Relaxed structures from a DFT study of the aqueous cleavage of the Hf-O bond of Hf(OH)F2-OHf(OH)3 (a cluster model of HfO2) by OH⁻; 3 further explicit waters, hydrolysis

They can include metastable forms and fragments. Learned potentials proposed many of the starting structures.

The reactants' complex (2 F, 11 H, 2 Hf and 9 O atoms, charge -1, singlet), relaxed in B3LYP-D4 in a continuum of water:
24
pbc="F F F"
O 1.736 -1.217 2.581
Hf 0.436 -1.608 1.084
O 1.762 -0.662 -0.491
O 1.271 -3.333 0.429
O -0.338 0.42 1.105
Hf -0.758 2.105 -0.284
O -1.666 0.585 -1.423
F -2.455 2.468 0.775
F 0.258 3.303 1.015
O 1.074 1.667 -1.238
O -1.049 -1.736 -0.635
O -0.99 -2.425 2.266
O -1.234 3.598 -1.592
H 1.729 -0.42 3.129
H 1.997 -1.198 -1.263
H 1.905 -3.438 -0.293
H -1.797 0.698 -2.375
H 1.523 0.283 -0.832
H -0.567 0.667 2.015
H -1.326 -0.819 -1.027
H -1.844 -2.734 1.934
H -0.784 -2.298 -1.379
H -0.7 3.814 -2.368
H 1.817 2.278 -1.135

The products' complex (2 F, 11 H, 2 Hf and 9 O atoms, charge -1, singlet), relaxed in B3LYP-D4 in a continuum of water:
24
pbc="F F F"
O -0.342 -1.712 0.724
Hf 0.322 -0.421 2.255
O 1.033 0.67 3.813
O -1.369 0.7 2.016
O 1.873 0.116 1.002
Hf -0.55 0.975 -2.421
O 1.532 0.825 -1.462
F 0.019 2.798 -3.038
F 0.46 0.031 -3.915
O -0.771 -1.147 -1.703
O -1.236 1.492 -0.632
O 0.34 -2.051 3.491
O -2.327 0.955 -3.391
H -0.635 -2.617 0.891
H -0.351 -1.837 -2.239
H -1.513 1.455 2.604
H 2.212 0.368 -1.979
H -2.44 0.758 -4.331
H -1.308 1.241 0.314
H -0.594 -1.385 -0.707
H 1.657 0.539 -0.493
H 1.354 0.469 4.7
H 2.563 0.685 1.374
H 0.074 -2.908 3.129
